Simulation summary

At the r2SCAN+rVV10 with HSE06 band edges level, substitutional Cl on the O site (ClO) in orthorhombic Hg2GeO4 [Fddd] (μi fixed by the host's decomposition phases) shows an energy of formation for net charge +1 with the electron chemical potential at the VBM of -0.15 eV.

According to r2SCAN with HSE06 band edges, substitutional Al on the Ge site (AlGe) in orthorhombic strontium orthogermanate [Pna21] (4a site at x = 0.24, y = 0.72, z = 0.49, growth conditions giving the lowest defect formation energy) has an energy of formation for net charge 0 with the electron chemical potential at the VBM of 1.22 eV and an energy of formation for net charge -1 with the electron chemical potential at the VBM of 2.62 eV.

At the r2SCAN with HSE06 band edges level, substitutional Mn on the Si site (MnSi) in triclinic BaSi7P10 [P1] (1a site at x = 0.41, y = 0.3, z = 0.74, growth conditions giving the lowest defect formation energy) (remark: further charges may be stable) shows an energy of formation for net charge +1 with the electron chemical potential at the VBM of 1.20 eV.

According to r2SCAN with HSE06 band edges, Ta on Nb's site in Nb2O2(Se2O5)(SeO3)2 [Pc] (site 2a at 0.35 0.49 0.89, in the growth that favours it most) has an energy of formation for net charge 0 with the electron chemical potential at the VBM of 0.19 eV.

According to r2SCAN with HSE06 band edges, W vacancy in Lu2WO6 [P212121] (in the growth that favours it most) has an energy of formation for net charge +1 with the electron chemical potential at the VBM of 5.74 eV, an energy of formation for net charge 0 with the electron chemical potential at the VBM of 8.49 eV, an energy of formation for net charge -1 with the electron chemical potential at the VBM of 9.50 eV, an energy of formation for net charge -3 with the electron chemical potential at the VBM of 14.11 eV, an energy of formation for net charge -4 with the electron chemical potential at the VBM of 16.89 eV and an energy of formation for net charge -5 with the electron chemical potential at the VBM of 20.74 eV.

According to r2SCAN with HSE06 band edges, an O interstitial (O_i) in orthorhombic rubidium molybdenyl iodate [Pna21] (μi fixed by the host's decomposition phases) has an energy of formation for net charge +1 with the electron chemical potential at the VBM of -0.22 eV.

According to r2SCAN with HSE06 band edges, substitutional vanadium on the La site in trigonal lanthanum oxyselenide [P-3m1] (growth conditions most conducive to defect formation) has an energy of formation for net charge +2 with the electron chemical potential at the VBM of -1.35 eV, an energy of formation for net charge +1 with the electron chemical potential at the VBM of -0.13 eV and an energy of formation for net charge 0 with the electron chemical potential at the VBM of 1.60 eV.

At the r2SCAN with HSE06 band edges level, interstitial Y in RbYO2 [R-3m] (in the growth that favours it most) (remark: further charges may be stable) shows an energy of formation for net charge +3 with the electron chemical potential at the VBM of -3.53 eV and an energy of formation for net charge +2 with the electron chemical potential at the VBM of 0.52 eV.

At the r2SCAN with HSE06 band edges level, substitutional Mn on the Bi site (MnBi) in orthorhombic barium bismuth oxide Ba2Bi2O7 [Imma] (Wyckoff position 4b (0, 0, 0.5), chemical potentials fixed by the host's decomposition products) (remark: further charges may be stable) shows an energy of formation for net charge +2 with the electron chemical potential at the VBM of 0.68 eV and an energy of formation for net charge +1 with the electron chemical potential at the VBM of 1.30 eV.

According to r2SCAN with HSE06 band edges, substitutional Ce on the Ga site (CeGa) in cubic gallium aluminum phosphide GaAl3P4 [P-43m] (growth conditions most conducive to defect formation) (remark: further charges may be stable) has an energy of formation for net charge +1 with the electron chemical potential at the VBM of 2.11 eV, an energy of formation for net charge 0 with the electron chemical potential at the VBM of 2.69 eV and an energy of formation for net charge -1 with the electron chemical potential at the VBM of 5.32 eV.

At the r2SCAN with HSE06 band edges level, interstitial O in Ag2CdO4 [I41/a] (in equilibrium with the phases into which the crystal would decompose) shows an energy of formation for net charge +1 with the electron chemical potential at the VBM of 0.86 eV.

According to r2SCAN with HSE06 band edges, Fe on Sc's site in Ca2ScSbO6 [P21/c] (in the growth that favours it most) (remark: further charges may be stable) has an energy of formation for net charge +1 with the electron chemical potential at the VBM of -1.30 eV and an energy of formation for net charge 0 with the electron chemical potential at the VBM of 0.09 eV.

At the r2SCAN+rVV10 with HSE06 band edges level, substitutional W on the Ta site (WTa) in hexagonal Ta6O13(TeO3)2 [P63/m] (growth conditions most conducive to defect formation) shows an energy of formation for net charge +1 with the electron chemical potential at the VBM of -2.07 eV, an energy of formation for net charge 0 with the electron chemical potential at the VBM of 1.20 eV and an energy of formation for net charge -1 with the electron chemical potential at the VBM of 4.97 eV.

At the r2SCAN with HSE06 band edges level, substitutional Nb on the Mo site (NbMo) in triclinic silver dimolybdate (2i site at (0.24, 0.73, 0.04), in equilibrium with the host's decomposition products) shows an energy of formation for net charge 0 with the electron chemical potential at the VBM of 1.22 eV and an energy of formation for net charge -1 with the electron chemical potential at the VBM of 2.13 eV.

At the r2SCAN with HSE06 band edges level, substitutional Nb on the Ta site (NbTa) in orthorhombic tantalum(V) nitride [Cmcm] (Wyckoff site 8f, x = 0, y = 0.13, z = 0.56, chemical potentials fixed by the decomposition phases) shows an energy of formation for net charge +2 with the electron chemical potential at the VBM of 0.99 eV, an energy of formation for net charge 0 with the electron chemical potential at the VBM of 0.53 eV, an energy of formation for net charge -1 with the electron chemical potential at the VBM of 3.17 eV and an energy of formation for net charge -2 with the electron chemical potential at the VBM of 5.89 eV.

According to r2SCAN with HSE06 band edges, a Pr-on-Ba antisite (PrBa) in tetragonal barium praseodymium scandium oxide BaPr2Sc2O7 [P42/mnm] (growth conditions most conducive to defect formation) (remark: further charges may be stable) has an energy of formation for net charge +1 with the electron chemical potential at the VBM of -3.52 eV and an energy of formation for net charge 0 with the electron chemical potential at the VBM of 1.63 eV.